Compound	Symmetry	Functional	Result
ZrPdIn intermetallic	P6$_3$/mmc	r2SCAN meta-GGA	interband imaginary permittivity ε″ at 0.5 eV 43; interband imaginary permittivity ε″ at 0.75 eV 28; interband imaginary permittivity ε″ at 1 eV 27; interband imaginary permittivity ε″ at 1.25 eV 30; interband imaginary permittivity ε″ at 1.5 eV 25; interband imaginary permittivity ε″ at 2 eV 21
AgZn8Ga2	C2/m	r2SCAN meta-GGA	interband imaginary permittivity ε″ at 3 eV 14; interband imaginary permittivity ε″ at 5 eV 2.1
potassium cerium tin selenide K$_3$CeSn$_2$Se$_6$	C2/m	r2SCAN+rVV10	interband imaginary permittivity ε″ at 0.5 eV 1.6; interband imaginary permittivity ε″ at 0.75 eV 9.8; interband imaginary permittivity ε″ at 1 eV 8.1; interband imaginary permittivity ε″ at 1.25 eV 1.5; interband imaginary permittivity ε″ at 1.5 eV 1.1; interband imaginary permittivity ε″ at 2 eV 2.6
HfTi$_2$Ni$_9$ intermetallic	P4/mmm	r2SCAN meta-GGA	interband imaginary permittivity ε″ at 3 eV 25; interband imaginary permittivity ε″ at 5 eV 7.2